Computed values

Within ωB97X-D3(BJ), Rh(acac) + CH₄ → RhH(acac)(CH₃) (oxidative addition, gas phase) (acac: acetylacetonate) is found to have a Hirshfeld charge on the Rh in the product of 0.45 e. the gas-phase reaction of Rh(CH₂CHCH₂)(CO)₂ with HCl giving the oxidative-addition product RhH(CH₂CHCH₂)Cl(CO)₂ was studied in ωB97X-D3(BJ) (remark: the path may end in a higher isomer of the product), where its Hirshfeld charge on the Rh in the product equals 0.33 e.